Computed values

HSE06+D3(BJ) predicts that HfSnTiSe6 (space group Cm) (remark: doubtful: the cell and its end members may not have kept one structure) has an enthalpy of mixing ΔH_mix from the C2/m end members Hf2TiSe6 and Sn2TiSe6 of 12.04 meV atom⁻¹. PBEsol gives Nb5In (space group P4/mmm, #123) ((001) biaxial strain, ε = +2.4%) (remark: without LO-TO splitting) a highest optical phonon frequency at Γ of 227 cm-1. SCAN predicts that AlIn2Se2P2 (space group C2/m, #12) has a D(E) averaged from about 0.2 eV below to about 0.2 eV above EF of 0.384 states/eV per atom. Stillinger-Weber (force field) gives Cd5Hg3S8 (space group P3m1, #156) ((0001) biaxial strain, ε = -3%) an E(ε) − E(0) of 18.88 meV atom⁻¹ and an average in-plane normal stress (+ tensile, − compressive) of -4.201 GPa.